Computed values

Compound & System & Theory & Remark & Result \\
\hline
polar orthorhombic (Pca21) Hf0.5Zr0.5O2 with Sc on 12.5% of the cation sites and compensating vacancies on 3.12% of the O sites & (111) film at +2% biaxial strain, one quasi-random Hf14Zr14Sc4O62 cell, single domain, axis 1 the long one and 3 along the polarization as counted from fluorite & PBEsol & not checked against measurements; the polar phase is strongly distorted; functionals disagree widely & piezoelectric tensor component e$_{33}$ -0.55 C/m² \\
wurtzite AlN alloyed with Ga and La at 8.33% and 8.33% of the cation sites, respectively & zero stress, one Al$_{40}$Ga$_{4}$La$_{4}$N$_{48}$ special quasirandom structure (SQS), single-domain & LDA & not checked against measurements & piezoelectric tensor component e$_{33}$ 1.65 C/m²; piezoelectric tensor component e$_{31}$ -0.61 C/m²; piezoelectric tensor component e$_{15}$ -0.54 C/m²; e$_{31}$,f -1.18 C/m² \\
wurtzite AlN alloyed with In at 33.3% of the cation sites & (0001) thin film under +2% biaxial strain, one quasirandom Al$_{32}$In$_{16}$N$_{48}$ supercell, monodomain state & LDA & not checked against measurements & piezoelectric tensor component e$_{33}$ 1.72 C/m²; piezoelectric tensor component e$_{31}$ -0.52 C/m²; piezoelectric tensor component e$_{15}$ -0.30 C/m²; e$_{31}$,f -1.13 C/m² \\
charge-compensated La/Ce co-doped polar orthorhombic HfO$_{2}$ (Pca2_1) with La on 6.25% and Ce on 3.12% of cation sites and vacancies on 1.56% of O sites & cell and ions relaxed to zero stress, single Hf$_{29}$La$_{2}$CeO$_{63}$ SQS cell, single-domain state, 1 along the long axis, 3 along P measured from the fluorite phase & LDA & not checked against measurements & piezoelectric tensor component e$_{33}$ -1.49 C/m²; piezoelectric tensor component e$_{31}$ -0.97 C/m²; piezoelectric tensor component e$_{32}$ -1.27 C/m²; piezoelectric tensor component e$_{15}$ -0.10 C/m²; piezoelectric tensor component e$_{24}$ 0.70 C/m² \\